First-principles data

Calculations on the elementary step AlH(CH₃)₂* → Al(CH₃)₂* + H* over Al/Co-terminated CoAl(110) with 14.3 Al adatoms per nm² (surface cell area 0.91 nm²) with rev-vdW-DF2 (remark: this method missed its lab check on clean surfaces' barriers; it may split as it lands) yield an activation energy (E_a) relative to the adsorbed reactant state of 0.17 eV.
Calculations on an O atom (bonded to 3 Ga; 2.62 Å from the defect) at an O vacancy holding two H (charge 0; as two H on metals; the missing O was bonded to 3 Ga; nearest metals Ga at 1.7 Å, Ga at 2.1 Å, Ga at 2.9 Å, Ga at 3.2 Å and Ga at 3.5 Å) in Ga₂O₃ in the amorphous phase with LAK on r²SCAN geometries (remark: such values missed their lab check; a learned potential made the glass) yield a ¹⁷O C_Q of 4.98 MHz.
With RPBE//rev-vdW-DF2, we obtain for the CHCHCH* → CHCHC* + H* step on the (101) face of Al/Cu-terminated θ-CuAl₂ (remark: the surface itself rearranges) an activation energy (E_a) relative to the adsorbed reactant state of 1.44 eV.
Calculations on the conversion of adsorbed Cp to adsorbed CHCHCHCHCH on Rh(100) with RPBE//rev-vdW-DF2 (remark: not checked against measurements) yield a ΔE_rxn (species adsorbed separately) of 0.67 eV.
Calculations on the vacancy-gallium pair (VO–GaGe) in rutile germanium dioxide (space group P4₂/mnm) (lowest-energy configuration for each charge state) with HSE06 (remark: not checked against measurements) yield a trace of the relaxation volume tensor for q = +1, E_F at the VBM of 4.1 Å^3, a charge-state +1 relaxation volume, Fermi level pinned to the conduction band edge of 12.5 Å^3, a rate of change of the formation energy with equibiaxial tensile strain in (001), charge +1, Fermi level at the top of the valence band of -62 meV/% and a linear coefficient of E_f(ε) for uniaxial stress in the [100] direction, ε > 0 in tension, charge state +1, ε_F at the VBM of -17 meV/%.
Calculations on the fluorine-niobium pair (Fᵢ–Nb_Hf) in monoclinic hafnium oxide (space group P2₁/c) (charge -2, spin 1, about C1 symmetry, nucleus: Hf with 7 O at 2.01 to 2.27 Å, 3.37 Å from the atom with the most spin) with r²SCAN on HSE06 geometries (remark: hardly checked against measurements for such a metal; the isotropic part lacks core polarization) yield a Hf-177 isotropic HFCC of 6.59 MHz and a ¹⁷⁷Hf dipolar HFC A_dip (A∥ = A_iso + 2A_dip) of -0.14 MHz.
With PBEsol, we obtain for t-phase HfO₂ (P42/nmc) with 12.5% La (cation-site basis) and 3.12% compensating O vacancies (O-site basis) (in-plane cell vectors of the polar phase's (001) plane scaled by +2% biaxial strain, own orientation of lowest energy, one special quasi-random Hf₂₈La₄O₆₂ cell) (remark: the same calculation in r2SCAN+rVV10 missed its lab check; the tetragonal cell is distorted, and is tetragonal only on average) a mean static relative permittivity at constant strain of 33.1, a static permittivity normal to the film at fixed strain, with its fourfold axis in the film's plane of 40.7, a lowest principal static dielectric constant at constant strain of 23.4, an intermediate principal static dielectric constant at constant strain of 30.1 and a largest principal static dielectric constant at fixed strain of 45.8.
Calculations on the band of the skeletal bend at CH bonded to two C and Ru (mixed with the bend of CH bonded to two C and Ru; skeletal bend at Ru bonded to four Al and five C; the higher in wavenumber of 2 such; 2 modes per cell) at the reacting site after the step RuCp2 → Ru(C5H5)* + C5H5* on uncovered (111) face of aluminum (cell area 1.1 nm²) with PBEsol (remark: such values missed their lab check in r2SCAN+rVV10; the product may have lower forms) yield a harmonic vibrational frequency (intensity-weighted average) of 794 cm-1.
With r2SCAN, we obtain for the nitrogen-aluminum pair (NSe–AlZn) in sphalerite zinc selenide (charge 0, C3v symmetry, local vibrational mode: the 3rd highest of 4) a harm. freq. of 330 cm-1, an ω_harm (64-site cell, 1 k-point) of 332 cm-1 and a harmonic vibrational frequency with the defect's ¹⁴N replaced by ¹⁵N of 328 cm-1.
With HSE06, we obtain for the vacancy-tin pair (VIn–SnIn) in bixbyite indium oxide (at In sites with 6 O neighbors (average 2.18 Å) and 6 O neighbors (average 2.19 Å), spin moment 2 μB in the +2 charge state and 1 μB in the +1 charge state) a (2+/+) charge transition level above the VBM of 0.59 eV and a (2+/+) charge transition level below the CBM of 2.02 eV.
Calculations on Pd_5/TaC(100) (clean surface) (most stable structure located, not reacted with the substrate) with r²SCAN+rVV10 (remark: this method missed its lab check; this method wrongly makes the bulk metal magnetic) yield a per-atom energy with the bulk metal as zero of 0.30 eV.
With binary-encounter-Bethe (BEB) theory on G0W0 levels//ωB97X-D3(BJ), we obtain for gaseous CClI2 (name: chlorodiiodomethyl radical) (remark: not checked against measurements) a position of the maximum in the electron ionisation cross-section of 58 eV.
With LAK on r²SCAN geometries, we obtain for an H atom (neighbours Ga at 1.60 Å (which has 3 O), Ga at 2.02 Å (3 O); nearest O at 2.60 and 2.70 Å) at an O vacancy holding one H (charge 0; as H on metal; the missing O was bonded to 2 Ga and 2 Zn; nearest metals Ga at 1.7 Å, Ga at 1.9 Å, Zn at 2.2 Å, Zn at 2.4 Å and Zn at 3.5 Å) in Ga-Zn-O in the amorphous phase (Ga:Zn at. ratio 1:1) (remark: a learned potential made the glass; this form is never the stable one in HSE06) a local s spin magnetization inside the PAW sphere of 0.017 electrons.
With HSE06 on r²SCAN geometries, we obtain for Bi_As substitutional defect in the As core of a pure-edge Lomer dislocation in gallium arsenide (space group F4̄3m) (Burgers vector 1/2⟨110⟩, line along ⟨110⟩, glide plane (001), core structure: 5/7 ring, one defect per 16.0 Å of line) (remark: the same calculation in r2SCAN missed its lab check in Si; the crystal between the cell's cores is strongly sheared) a dislocation binding energy for a Fermi level 0.28 eV above the valence band maximum, positive if attractive of 0.58 eV and a dislocation binding energy for a Fermi level 0.69 eV above the valence band maximum, positive if attractive of 0.58 eV.
Calculations on an N atom (bonded to 3 Si at 1.75 to 1.95 Å; 2.4 Å from the defect's centre; 3.6 Å into the amorphous Si3N4 from the interface at the N face (000-1) of GaN) at interstitial H (charge +1; 1.9 Å into the amorphous Si3N4 from the interface at the N face (000-1) of GaN) in a stack of Si₃N₄/GaN (polar faces) with HSE06 (remark: one small model of the interface) yield an IAO atomic charge of nitrogen in the electronic ground state of -1.04 e.
Calculations on an interstitial copper atom (Cuᵢ) in rock-salt lead selenide (space group Fm3̄m) with HSE06 yield a distance between Cu and its nearest neighbor Se in the +1 charge state of 2.52 Å.
With HSE06 on r²SCAN geometries, we obtain for S_P-doped InAlP₂ (P-4m2) at 3.12% site fraction, 6.8×10²⁰ S/cm³ (ordered alloy, neutral dopants in a periodic supercell, undoped r2SCAN lattice parameters, without SOC) (remark: not checked against measurements; the sampled k-points may miss some valleys) a penetration of the Fermi level into the conduction band of 0.285 eV.
Calculations on the reaction O-SbCl2* + H2O → O-SbCl(OH)* + HCl (co-reactant's ligand exchange; following O-H* + SbCl3 → O-SbCl2* + HCl; the grafted Sb is bonded to one O of the surface) on α-cristobalite SiO2(101) with 4.9 single silanols per nm² (1.63 nm² cell) with ωB97M-V//r²SCAN+rVV10 (remark: not checked against measurements) yield an adsorption energy before reaction, E(adsorbed) − E(separated) of -0.71 eV, a reaction energy after desorption of the gaseous product, relative to the separated reactants of 0.44 eV, a reaction energy at the most stable site found, from separated reactants to separated products of 0.34 eV, an energy of the adsorbed products relative to the separated reactants, before desorption of 0.12 eV and an E_des (product) of 0.32 eV.
With rev-vdW-DF2, we obtain for an ordered monolayer of the alkene C8H8 (C-H* + R-CH=CH2 → C-CH2CH2R*, R = phenyl) on diamond(111), with one H on each top C atom (3.65 molecules per nm², 1 per cell) (remark: this kind of calculation missed its lab check) a z_max(molecules) − z_max(uncoated surface), excluding H atoms of 6.5 Å.
Calculations on Mg on Ge's site in diamond-cubic Ge (space group Fd-3m) (at the measured lattice, charge -1, spin 1/2, about Cs symmetry, nucleus: Ge with 3 Ge at 2.42 Å and 1 Mg at 2.57 Å, with the most spin) with r²SCAN on HSE06 geometries (remark: not fully relaxed; probably depends on the cell's size; sensitive to the k-mesh) yield a Voronoi spin population of the atom of 0.166 electrons.
With transition-state theory on r²SCAN+rVV10 with PBEsol's prefactor, we obtain for one Mg adatom at the A step of Hf(0001), the step with a square microfacet (remark: this method missed its lab check on barriers; the slab's magnetism may be an artefact) a step-down hop rate per path at 25 °C of 2.1 s⁻¹, a step-down hop rate per path at 100 °C of 500 s⁻¹, a step-down hop rate per path at 250 °C of 260000 s⁻¹ and a step-down hop rate per path at 400 °C of 8.4e+06 s⁻¹.
Calculations on N_O near the a-Al₂O₃/a-InGaZnO₄ interface (distance to interface 2 = 5.2 Å, in a-Al₂O₃, Al coordination number 3) with r2SCAN (remark: one site in one model; one charge is only metastable; the same calculation in HSE06 missed its lab check) yield an E_t − E_v (0/-1), a-InGaZnO₄ of 1.83 eV.
Calculations on HfSSe/SnS₂ heterobilayer (top/bottom) in AbC/BaC stacking, upper layer S-Hf-Se bottom to top (stacking notation starts at the bottom, capitals mark anions, common in-plane lattice imposed on the layers) with rev-vdW-DF2 with spin-orbit coupling (remark: not checked against measurements) yield a valence-band maximum (VBM) at Γ vs. vacuum above the slab of -5.781 eV, a layer 1 contribution to the VBM (layers counted from the bottom) of 0.00 %, a layer 2 contribution to the VBM (layers counted from the bottom) of 100 %, a CBM at M vs. vacuum (top surface) of -5.449 eV, a layer-projected weight of the conduction band minimum (CBM) on layer 1 from the bottom of 98 % and a layer-projected weight of the conduction band minimum (CBM) on layer 2 from the bottom of 2 %.
With harmonic transition-state theory on optB88-vdW//rev-vdW-DF2, we obtain for the reaction SiH2Cl2* → SiH2Cl* + Cl* on Si-terminated MnP-type RhSi(011) (axes b < a < c) precovered with 8.8 Cl per nm² (1.58 nm² cell) (remark: the same calculation in rev-vdW-DF2 missed its lab check on clean surfaces' barriers) a decadic logarithm of the forward rate coefficient in s⁻¹ at 200 °C of -7.2, a decadic logarithm of the forward rate coefficient in s⁻¹ at 300 °C of -3.9, a decadic logarithm of the forward rate coefficient in s⁻¹ at 400 °C of -1.6 and a log10 of the reactive uptake coefficient at 300 °C, excluding site blocking by the layer of -16.4.
Calculations on an ordered monolayer of the alcohol C12H26O (R-OH → RO* + ½ H2, R = dodecyl) on clean Pt(111) single-crystal surface (4.28 molecules/nm², 2 per cell) with optB88-vdW on rev-vdW-DF2 geometries (remark: this kind of calculation missed its lab check; such changes were mostly too negative; noisy by about 0.05 eV) yield a work-function modification Δϕ due to the coating of -1.01 eV.
With HSE06, we obtain for O_i near the Al₂SiO₅/GaN(0001) interface (4.6 Å into the amorphous Al2SiO5 from interface 2, the N face, (000-1), of GaN against Al2SiO5, bonded to 2 Al + 1 O at charge 0, bonded to 2 Al at charge -2, Fermi level at the VBM of GaN, against O2 molecules) (remark: one site in one model; not checked against measurements) a ΔH_f (q = 0) of 1.00 eV.
With HSE06-D3(BJ)//r²SCAN+rVV10 with a CCSD(T) cluster correction, we obtain for the reaction Si-H* + Al(OMe)3 → Si-Al(OMe)2* + MeOH (ligand exchange on a hydrogen-ended surface) on dimerized silicon (100)-(2×1) with one Si–H bond per dimer atom (1.18 nm² supercell) (remark: not checked against measurements) an intrinsic activation energy (adsorbed state to transition state) of 1.13 eV, a transition-state energy relative to the separated reactants of 0.51 eV, a reverse activation energy relative to the adsorbed products of 1.11 eV and an effective barrier with desorption included (largest climb from any state to a later one along the reaction path) of 1.21 eV.
Calculations on an O atom (bonded to 1 In and 2 Ga; 3.02 Å from the defect) at interstitial H (charge +1; as a hydroxyl; nearest metals Zn at 2.5 Å, Ga at 2.6 Å, In at 2.6 Å, In at 2.7 Å and In at 2.7 Å) in amorphous multicomponent oxide with In, Ga and Zn cations in a mole ratio of 2:3:1 with LAK on r²SCAN geometries (remark: such values missed their lab check; a learned potential made the glass) yield a ¹⁷O C_Q of 5.66 MHz.
Calculations on gaseous SbCl2(NHtBu) (name: (tert-butylamido)dichloroantimony) with B2GP-PLYP-D3(BJ)//ωB97X-D3(BJ) (remark: not checked against measurements; the ion is at best metastable) yield an ionization energy (adiabatic) of 8.38 eV.
With r²SCAN+rVV10//rev-vdW-DF2, we obtain for SiH₂I₂* ⟶ SiHI₂* + H* on a 5.1 nm⁻² F-precovered, Si-terminated PtSi(011) surface (b < a < c) (surface cell area 1.58 nm²) (remark: the same calculation in rev-vdW-DF2 missed its lab check on clean surfaces' barriers; it may split as it lands) an activation energy (E_a) relative to the adsorbed reactant state of 0.44 eV.
Calculations on HBr-mediated Ge–Se bond scission in the GeSe model cluster GeH₂(OH)-SeGeH₃ in water (with 3 extra waters treated explicitly, 1 mol L⁻¹ preassembled etchant, direct pathway involving no adduct) with ωB97M-V/C-PCM//B3LYP-D4 (remark: this method missed its lab check) yield a ΔG(separated reactants → reactant complex) at 25 °C of 10.9 kJ/mol and a ΔG of the product complex vs. separated reactants (25 °C) of 43.4 kJ/mol.
With HSE06, we obtain for Si on Zr's site next to interstitial O in monoclinic ZrO2 (space group P21/c) (charge +1, spin 1/2, about C1 symmetry, nucleus: O with 4 Zr at 2.13 to 2.27 Å, 3.62 Å from the atom with the most spin) a ¹⁷O A_iso of -4.39 MHz, an A_dip(¹⁷O) (A∥ = A_iso + 2A_dip) of -2.95 MHz, a nuclear quadrupole coupling constant of ¹⁷O of -0.77 MHz, a quadrupolar asymmetry parameter η_Q of 0.52, a Voronoi spin population of the atom of 0.016 electrons and an integrated s spin density inside the atomic PAW sphere of 0.001 electrons.